Within rev-vdW-DF2, an ordered monolayer of the phosphonic acid C18H39O3P (R-PO(OH)2 → RPO3* + H2, R = octadecyl) on pristine (111) facet of Cu (molecular coverage 3.64 nm⁻², 1 per periodic cell) is found to have a number of gauche bonds in the tails of 0 per cell, a mean number of bonds to the surface of 5 per molecule and a mean bond length from the molecule's O to the surface's Cu of 2.08 Å.
An O atom (bonded to 3 In at 2.03 to 2.07 Å) (the lower in coupling of 2 such) in In₂O₃ in the amorphous phase (quenched sample no. 2, free of defects) was studied in r²SCAN (remark: such values missed their lab check; a learned potential made the glass), where its quadrupole coupling C_Q of ¹⁷O equals 4.73 MHz and its field-gradient asymmetry η equals 0.84.
S substituting for Sb at an intrinsic stacking fault (ISF) on (111) in AlSb (space group F4̄3m, #216) (charge state +1) was studied in HSE06 on r2SCAN geometries (VASP) (remark: not checked against measurements; uncertain by about 0.005 eV from the potential step across the fault), where its segregation energy (on the site nearest the fault plane, negative if bound, from the side of the polar fault on which the guest's energy is lower) equals 0.004 eV.
Within LAK + defect scattering theory, Cu-site Cl (Cl_Cu) in AlCu₃ (space group Pmmn, #59) (Cu 4e site, a < b) (remark: not checked against measurements) is found to have a residual resistivity in the dilute limit (averaged over directions) of 15.8 μΩ cm per at.%.
Within harmonic transition-state theory on r2SCAN+rVV10//rev-vdW-DF2, the reaction Rh(EtCp)(cod)* + H* → Rh(cod)* + EtCpH* on Rh(111) (EtCpH: 1-ethylcyclopentadiene, cod: 1,5-cyclooctadiene) (remark: the same calculation in rev-vdW-DF2 missed its lab check on barriers; only an estimate, as no saddle converged; the slab's lower magnetic state isn't used; further bonds break past the saddle) is found to have a log10 of the forward rate constant in s⁻¹ (200 °C, per site at unit coverages) of 2.7, a log10 of the forward rate constant in s⁻¹ (300 °C, per site at unit coverages) of 4.4, a log10 of the forward rate constant in s⁻¹ (400 °C, per site at unit coverages) of 5.6 and a log10 of the backward rate constant in s⁻¹ (300 °C, per site at unit coverages) of -8.6.
a ferroelectric o-phase (Pca21) Hf₀.₅Zr₀.₅O₂ (001) layer between two grounded Ti-terminated TiN (111) contacts (8 cation planes thick, ordered alloy, at +2% biaxial strain, rock-salt TiN strained to fit the film, abrupt single-domain model, polarization counted from cubic fluorite, planes counted from the interface that the polarization points away from) was studied in r2SCAN+rVV10 (remark: not checked against measurements), where its density of states at the Fermi level in cation plane 1 equals 0.22 per eV per cation, its density of states at the Fermi level in cation plane 2 equals 0.017 per eV per cation, its density of states at the Fermi level in cation plane 3 equals 0.0029 per eV per cation, its density of states at the Fermi level in cation plane 4 equals 0.0019 per eV per cation, its density of states at the Fermi level in cation plane 5 equals 0.0077 per eV per cation and its density of states at the Fermi level in cation plane 6 equals 0.083 per eV per cation.
Within r²SCAN, CoSi₂ (space group Fm3̄m, #225) (cubic fluorite phase, [100] tensile loading, zero lateral and shear stresses) (remark: run without spin, though a magnetic state lies lower at the highest stress) is found to have a volume change (at 1% tensile strain) of 0.2 %, a volume change (at 2.5% tensile strain) of 0.6 %, a volume change (at 5% tensile strain) of 1.2 %, a volume change (at 7.5% tensile strain) of 1.9 %, a volume change (at 10% tensile strain) of 2.6 % and a volume change (at 12.5% tensile strain) of 3.2 %.
the vapor-phase conversion of Ir(CH₂CHCH₂)(CO)₂ into Ir(CH₂CHCH₂)(SiH₂Cl)Cl(CO)₂ via SiH₂Cl₂ oxidative addition was studied in ωB97X-D3(BJ), where its reaction entropy at 298 K and 1 bar equals -178.5 J/(mol K) and its zero-point contribution to the reaction enthalpy equals 6.7 kJ/mol.
Within ωB97X-D3(BJ), gaseous Si(SiH3)2⁻ (doublet, anion of: bis(silyl)silicon) is found to have a Hirshfeld charge on the central Si atom of -0.39 e, a Hirshfeld charge on each silyl ligand of -0.30 e, a Hirshfeld spin population on the central Si atom of 0.73 and a Hirshfeld spin population on each silyl ligand of 0.14.
Within HSE06-D3(BJ)//r2SCAN+rVV10, the reaction SiHCl3(g) → SiHCl2* + Cl* (dissociative adsorption) at the two atoms of one dimer (bare Si and bare Si) on Si(001)-(2×1):H with one Ge atom immediately below the reaction site, which is itself not part of the H coverage (2.36 nm² simulation cell) (remark: r2SCAN+rVV10 missed its lab check on barriers) is found to have an activation barrier (from the adsorbed state) of 0.13 eV, a transition-state energy (relative to the separated reactants) of -0.36 eV, a reverse barrier of 2.26 eV and an overall barrier (largest rise from any state to a later one) of 0.13 eV.
Be on Al's site next to a vacancy of Al in wurtzite AlN (space group P63mc) (net spin 2 μB at charge +2 and 1 μB at charge +1) was studied in DD-r2SCAN (remark: the same atoms are lower as another defect; such values missed their lab check), where its emission width at 0 K (electron capture at charge +2) equals 0.54 eV.
A Hf atom (bonded to 6 O at 2.10 to 2.52 Å and 1 Hf at 3.81 Å; 1.9 Å from the defect's centre; 1.4 Å into the monoclinic HfO2 from the interface) at an O vacancy (charge -1; spin moment 1 μB; 1.5 Å into the monoclinic HfO2 from the interface) in a stack of (001)-oriented monoclinic HfO₂ on amorphous SiO₂ was studied in HSE06 ΔSCF (remark: atoms' shifts narrowly missed their lab check; one small model of the interface; the mean of any spin-split line; the frozen core made Hf's shifts 21% too large in test molecules), where its core-level Hf 4f binding-energy shift (relative to the same atom without the defect) equals -2.25 eV.
Within transition-state theory on ωB97M-V//r2SCAN+rVV10 with a CCSD(T) cluster correction, the reaction O-ZrCl3* + H2O + H2O → O-ZrCl2(OH)* + HCl + H2O (co-reactant's ligand exchange; following O-H* + ZrCl4 → O-ZrCl3* + HCl; the grafted Zr is bonded to one O and one OH of the surface) on α-cristobalite SiO₂(101) surface with a single-silanol density of 4.9 nm⁻² (1.63 nm² simulation cell) (remark: r2SCAN+rVV10 missed its lab check on barriers; the products lie above the transition state) is found to have a log10 of the rate constant of crossing the barrier in s⁻¹ (from the adsorbed state, 100 °C) of -4.1, a log10 of the rate constant of crossing the barrier in s⁻¹ (from the adsorbed state, 200 °C) of -0.3, a log10 of the rate constant of crossing the barrier in s⁻¹ (from the adsorbed state, 300 °C) of 2.2 and a log10 of the rate constant of crossing the barrier in s⁻¹ (from the adsorbed state, 400 °C) of 4.0.
Se on C's site in 4H-SiC (space group P63mc) (4H polytype, hexagonal (h) C site, charge +2, no free-carrier scattering, 1e20 defects/cm³, averaged over directions) was studied in r2SCAN + T-matrix and Boltzmann transport (remark: this method missed its lab check on dopants that give free carriers; the defect's scattering is probably a little low), where its lattice thermal conductivity at 300 K (free paths limited by boundaries to 20 nm) equals 24.3 W/(m K), its lattice thermal conductivity at 300 K (free paths limited by boundaries to 100 nm) equals 49.9 W/(m K) and its lattice thermal conductivity at 300 K (free paths limited by boundaries to 1000 nm) equals 85.4 W/(m K).
The band of the Ge-H stretch of GeH bonded to two Ge (one mode per cell) at the reacting site after the step GeH3* → GeH* + H2(g) (at two bonded surface atoms (Ge-GeH3 and Ge-H)) on H/Si(110) (H-capped everywhere but the reacting site) (slab model with a cell area of 1.3 nm²) was studied in r2SCAN+rVV10 (remark: the product may have lower forms), where its mean length of the stretching bonds equals 1.584 Å and its Cartesian force constant between the bond's two atoms (along the bond) equals 13.1 eV/Å².
Within RPBE ΔSCF on r2SCAN+rVV10 geometries, a surface Ru atom (bonded to 4 H and 9 Ru; 0.1 Å above the adsorbate-free surface's top heavy atom) beside intact adsorbed NH2 on Ru(0001)-(1×1)-H with H in all fcc hollows (coverage = 0.99/nm2) (remark: at best metastable, as a reacted form is lower; a bond of the surface opens) is found to have a core-level Ru 3d5/2 binding energy (from the Fermi level, calibrated to one measured line) of 279.98 eV and a core-level Ru 3d5/2 binding-energy shift (relative to the substrate's own line) of -0.02 eV.
an unsupported (100) nanosheet comprising 6 cationic layers of orthorhombic Pca21-ZrO₂ (clean 1×2 slab, polar direction c, 1 V_O and 2 substitutional Gd on Zr sites per 51 Å² cell, dopants in cation layer 2 (surface = 1)) was studied in r2SCAN on r2SCAN+rVV10 geometries (remark: the same calculation in r2SCAN+rVV10 missed its lab check; the doped film is only metastable; the doped film is only metastable with the dopants in the middle), where its segregation energy from the film's middle (negative if favorable) equals -0.123 eV per Gd.
Within r²SCAN, an O atom (bonded to 1 Ga and 3 Zn; 3.02 Å from the defect) at interstitial H (charge -1; as a hydroxyl; nearest metals Ga at 2.4 Å, Zn at 2.5 Å, Ga at 2.5 Å, Zn at 2.7 Å and Zn at 2.8 Å) in InGaZnO₄ (amorphous, quench rate = 3 K/ps) (remark: not checked against measurements; a learned potential made the glass; it may ionize in a larger cell; metals trap two of the electrons, and in HSE06 such forms are almost never as stable as charge +1; includes a lasting rearrangement of the glass; without the cell's charged background, about 0.2 eV higher per unit of positive charge; with the core hole its sign may differ) is found to have an initial-state O 1s binding-energy shift (relative to its element's mean in the defect-free film) of 0.12 eV and an initial-state O 1s binding-energy shift (relative to the same atom without the defect) of 0.00 eV.
Within HSE06-D3//r2SCAN+rVV10, MoO2Cl2 adsorbed on aminated monoclinic HfO2(001), with 3.8 bridging NH2 and 3.8 bridging OH per nm² (coverage 0.95 per nm², intact) (remark: not checked against measurements; the surface is metastable, as it has a lower form) is found to have an adsorption energy (negative if bound) of -2.14 eV.
Within B3LYP-D4/C-PCM with no outer waters, aqueous-phase [CrO₂Cl₂(H₂O)₂] (dist. oct., spin mult. 1) is found to have a highest harmonic wavenumber of 3813 cm-1.
Within rev-vdW-DF2, the reaction Al(EtCp)Cl2* → AlCl2* + (EtCp)* on Al/Ni-terminated NiAl(110) (remark: this method missed its lab check; the saddle has no imaginary mode on a rigid slab) is found to have an activation barrier from the adsorbed reactant of 0.34 eV and an energy of the transition state relative to the gas-phase reactant of -1.39 eV.
A W atom (bonded to 2 H and 10 C) of gaseous bis(cyclopentadienyl)dihydridotungsten (WCp2H2) (gas phase, single molecule) was studied in HSE06 ΔSCF on r2SCAN+rVV10 geometries (remark: its lab check passed, but lacked some of these elements; its calibration, in a metal, may not carry over; less sure for a transition metal in a compound), where its core-level W 4f7/2 binding energy (from the vacuum level, calibrated to one measured line) equals 37.24 eV.
the H₃O⁺-assisted cleavage of the Si–N bond of Si(NH₂)₂F-NH₂ (a Si3N4 model cluster) by HF in water (associative mechanism, 3 additional explicit waters, preformed etchant complex at 1 mol/L) was studied in PBE0-D3(BJ)/SMD//B3LYP-D4 (remark: this method missed its lab check), where its Gibbs energy of the reactant complex relative to the separated reactants (25 °C) equals -22.6 kJ/mol, its Gibbs energy of the first transition state relative to the separated reactants (Si-F forms and 3 H transfers, 25 °C) equals -8.1 kJ/mol, its Gibbs energy of the first intermediate relative to the separated reactants (adduct, 25 °C) equals -108.8 kJ/mol, its Gibbs energy of the second intermediate relative to the separated reactants (adduct, 25 °C) equals -107.5 kJ/mol, its Gibbs energy of the second transition state relative to the separated reactants (Si-O forms, 25 °C) equals -74.2 kJ/mol and its Gibbs energy of the third intermediate relative to the separated reactants (adduct, 25 °C) equals -107.1 kJ/mol.
the gas-phase dissociative ionization e⁻ + Ta(NEt)H3 → Ta(NEt)H2⁺ + H + 2 e⁻ was studied in CCSD(T)//ωB97X-D3(BJ) (remark: not checked against measurements), where its thermochemical threshold energy at 0 K equals 10.40 eV.
Within PBEsol ΔSCF on HSE06 geometries, an O atom (bonded to 1 Si at 1.61 Å and 1 Zr at 2.06 Å with an angle of 122°; 2.5 Å from the defect's centre; 0.5 Å into the amorphous SiO2 from the interface) at an O vacancy (charge -2; 1.8 Å into the orthorhombic Hf0.5Zr0.5O2 from the interface) in a stack of orthorhombic Hf₀.₅Zr₀.₅O₂(100)/amorphous SiO₂ stack (remark: atoms' shifts narrowly missed their lab check; one small model of the interface; the alloy is an ordered stand-in) is found to have a core-level O 1s binding-energy shift (relative to the same atom without the defect) of -0.40 eV, an initial-state part of the O 1s shift (relative to the same atom without the defect) of -0.23 eV and a final-state (screening) part of the O 1s shift (relative to the same atom without the defect) of -0.17 eV.
B-site La (La_B) in c-BN (uncharged defects, concentration 1×10^20 cm^-3) was studied in PBEsol (partly with r2SCAN force constants) + T-matrix and Boltzmann transport (remark: the same calculation in r2SCAN missed its lab check; from a small supercell, whose images affect the defect strongly), where its lattice thermal conductivity at 200 K equals 303 W/(m K), its lattice thermal conductivity at 400 K equals 246 W/(m K) and its lattice thermal conductivity at 600 K equals 220 W/(m K).
Within LDA on r2SCAN+rVV10 geometries, a free-standing (112) slab of tetragonal (P42/nmc) ZrO₂ with 8 cation layers (indexing cell: 3.6 × 3.6 × 5.2 Å, supercell: 2×1, surfaces: bare) (remark: not checked against measurements; it may have no barrier to the lower form; only metastable) is found to have a surface energy (mean of both faces) of 1.8 J/m2, an energy relative to the bulk monoclinic (P21/c) phase of 582.7 meV per cation and a magnitude of the difference between its faces' vacuum levels of 0.00 eV.
the elementary step TiBr₂(ads) + H(ads) → TiBr(ads) + HBr(ads) on C54-TiSi₂(111) with Si termination was studied in optB88-vdW//rev-vdW-DF2 (remark: the same calculation in rev-vdW-DF2 missed its lab check), where its activation barrier from the separately adsorbed reactants equals 1.41 eV.
Within ωB97X-D3(BJ), gaseous InMe2(OPh)⁻ (doublet, anion of: dimethyl(phenoxo)indium) is found to have a In-C distance (center to ligand) of 2.204 Å, a In-O distance of 2.164 Å, a C-In-C angle of 114 degrees, a smallest C-In-O angle of 98 degrees and a largest C-In-O angle of 102 degrees.
Within ωB97X-D3(BJ), the transition state of the gas-phase ligand exchange SiH3N(CH3)2 + Al(C2H5)3 → SiH3CH2CH3 + Al(N(CH3)2)(C2H5)2 (on the singlet surface) is found to have a magnitude of the imaginary frequency of 260 cm-1, a Si-Al distance (additional bond between the two reactants) of 2.77 Å, a Si-Al Mayer bond order (additional bond between the two reactants) of 0.18 and a total Hirshfeld charge on the first reactant's atoms of -0.03 e.
Within scalar-relativistic r2SCAN, an isolated system of one neutral zirconium atom and one neutral thallium atom (lowest-energy electronic solution found) is found to have an energy of the next electron configuration found above the lowest (0.4 Å apart) of 0.39 eV, an energy of the next electron configuration found above the lowest (0.45 Å apart) of 0.84 eV, an energy of the next electron configuration found above the lowest (0.5 Å apart) of 0.28 eV, an energy of the next electron configuration found above the lowest (0.6 Å apart) of 0.10 eV, an energy of the next electron configuration found above the lowest (0.7 Å apart) of 0.45 eV and an energy of the next electron configuration found above the lowest (0.8 Å apart) of 0.08 eV.
Within harmonic transition-state theory on r2SCAN+rVV10//rev-vdW-DF2, the surface reaction CCCCC_ads → CCCC_ads + C_ads at the Al/Sc-terminated (111) surface of Al₃Sc (remark: the same calculation in rev-vdW-DF2 missed its lab check on barriers; an adsorbed atom has sunk below the surface) is found to have a log10 of the backward rate constant in s⁻¹ (300 °C, per site at unit coverages) of -0.2.